A vacancy of O next to a vacancy of O in HfO2 in Pca21 (charge +1, spin 1/2, on the O site with 3 Hf at a mean 2.10 Å and the O site with 4 Hf at a mean 2.18 Å, about C1 symmetry, nucleus: O with 3 Hf at 2.05 to 2.13 Å, 3.22 Å from the atom with the most spin) was studied in PBEsol on HSE06 geometries (remark: the electron may be partly the host's own), where its ¹⁷O isotropic hyperfine coupling constant equals -4.76 MHz, its A_dip(¹⁷O) (A∥ = A_iso + 2A_dip) equals -3.59 MHz, its oxygen-17 quadrupole coupling constant (QCC) equals 1.00 MHz and its Voronoi spin population of the atom equals 0.044 electrons.
Within DD-PBE0 on HSE06 geometries, N on O's site next to interstitial Cu in alpha-quartz SiO2 in P3221 (charge +2, spin 1, about C1 symmetry, nucleus: O with 2 Si at 1.63 to 1.67 Å, 3.46 Å from the atom with the most spin) is found to have a ¹⁷O isotropic hyperfine coupling constant of -8.29 MHz, an A_dip(¹⁷O) (A∥ = A_iso + 2A_dip) of -1.81 MHz and a Voronoi spin population of the atom of 0.016 electrons.